Calculated properties

With PBEsol+DMFT, we obtain for trigonal Cu7Co2 (#162) a largest long-lived d-shell local moment in the paramagnetic state of 0.922 μ_B, a maximum instantaneous local moment of a d shell of 1.607 μ_B and a quasi-particle mass in units of the bare band mass of 2.461. Calculations on Pb2YSbO6 (Fm-3m) with DD-RSH-CAM yield a computed direct band gap of 4.436 eV and an optical transition energy (median) of 8.149 eV.